## α-cristobalite SiO2(101) with 4.9 single silanols per nm², band of the Si-O stretch of OH bonded to Si (mixed with the motion of the slab's own bonds; bend of OH bonded to Si; the higher in wavenumber of 2 such; 6 modes per cell) at the reacting site after the step Hf-O-H* + ZrCl4 → Hf-O-ZrCl3* + HCl (earlier: HfCl4 binds at O-H and loses Cl as HCl, then H2O replaces the grafted group's Cl with OH, releasing HCl (three times)), 1.6 nm² cell
r²SCAN+rVV10 results
remark: not checked against measurements; the product may have lower forms
IR intensity per cell from the dynamic dipole normal to the surface: 110 km/mol

## otherwise H-covered Si(110), band of the antisymmetric Si-H stretch of SiH3 bonded to Ge (one mode per cell) at the reacting site after the step SiH4(g) → SiH3* + H* (at two bonded surface atoms (bare Ge and bare Ge)), 1.3 nm² cell
r²SCAN+rVV10 results
remark: not checked against measurements; the product may have lower forms
IR intensity per cell from the dynamic dipole normal to the surface: 0.4 km/mol

## a-Si3N4 with NH2 and NH surface densities of 4.3 and 4.3 nm⁻², band of the bend of NH bonded to two Si (one mode per cell) at the reacting site before the step N-H* + SiMe3(NMe2) → N-SiMe3* + HNMe2, 1.2 nm² per periodic cell
GGA-PBEsol results
remark: not checked against measurements; one small patch, and a learned potential made the glass
IR intensity per cell from the dynamic dipole normal to the surface: 1.3 km/mol